DFT results

[vdW-DF2] InGaB2N4 (I-42m), (110) in-plane biaxial strain of +0.8%: ΔE vs. the undeformed cell = 1.654 meV/atom, mean in-plane normal stress in the tension-positive convention = 3.542 GPa
[GGA-PBEsol] Hg4CdSe2Te3 (Imm2), (010) in-plane biaxial strain of -0.5%: lowest q = 0 optical phonon frequency ν_opt (minus sign if imaginary) = 15.01 cm-1
[r²SCAN] ScAl4N5 (I-4m2), under uniaxial strain of -1.5% in the [100] direction: V/N = 11.1 Å³/atom
[r²SCAN] La3Y3Bi3Te2Se (Cm), at p = 2 GPa: length of lattice vector a = 7.724 Å, b-axis length = 13.33 Å, length of lattice vector c = 7.670 Å, density ρ = 7.341 g/cm^3, mean distance to the closest neighbouring atom = 3.055 Å, d_min(Te–first shell) = 3.099 Å